Calculated properties

- bare α-quartz SiO2(0001), closed by siloxane bridges, etch step (*O)3SiF + HF(g) + HF(g) → (*O)2SiF2 + *OH + HF(g) (HF breaking the Si-O back bond, with a second HF as the proton's relay; once the site has reacted with 1 HF), 1.44 nm² cell: HSE06-D3(BJ)//r2SCAN+rVV10 (remark: one edge is a state of the slab's back) theoretical gap of the thin slab with its surface states (before the step) 7.43 eV, highest occupied level of the slab (before the step, relative to vacuum) -9.56 eV, lowest unoccupied level of the slab (before the step, relative to vacuum) -2.13 eV, theoretical gap of the thin slab with its surface states (after the step, with any gaseous product gone) 7.37 eV, highest occupied level of the slab (after the step, with any gaseous product gone, relative to vacuum) -9.48 eV, lowest unoccupied level of the slab (after the step, with any gaseous product gone, relative to vacuum) -2.11 eV
- Si(100)-(2×1):F with one F per dimer atom, etch step (*Si)2(*SiF)SiF + ClF(g) → (*Si)2SiF2 + *SiClF (ClF breaking the Si-Si dimer bond), 1.18 nm² supercell: HSE06-D3(BJ)//r2SCAN+rVV10 (remark: its k-points omit Γ, so the gap may be too wide) theoretical gap of the thin slab with its surface states (before the step) 1.88 eV, highest occupied level of the slab (before the step, relative to vacuum) -7.13 eV, lowest unoccupied level of the slab (before the step, relative to vacuum) -5.25 eV, theoretical gap of the thin slab with its surface states (at the transition state) 1.80 eV